{"formula": "OH-terminated amorphous Al2O3 (7.2 OH nm⁻²)", "case": "C atom (bonded to 3 H and C; 5.3 Å above the adsorbate-free surface's top heavy atom; one of 3 alike) of intact adsorbed Zr(NEtMe)4, at a coverage of 0.45/nm²", "xc": "PBEsol ΔSCF on r2SCAN+rVV10 geometries", "remark": "not checked against measurements; one small patch, and a learned potential made the glass; the surface is metastable, as it has a lower form; at best metastable, as a reacted form is lower; a bond of the surface opens", "core-level C 1s binding-energy shift relative to C bonded to 3 H and C in gaseous Zr(NEtMe)4 [eV]": 0.12}